Simulation summary

According to HISS, interstitial O atom in the vicinity of the a-HfO2/a-In3GaZn2O8 interface (1.0 Å into the amorphous HfO2 from interface 1, bonded to 1 In + 2 O at charge +2, bonded to 1 Hf + 1 In + 1 Zn at charge -2) (remark: one site in one model; one charge is only metastable; the glass itself may hold the carrier; the same calculation in HSE06 missed its lab check) has a transition level above valence band of amorphous In3GaZn2O8 (+2/+1) of -0.22 eV.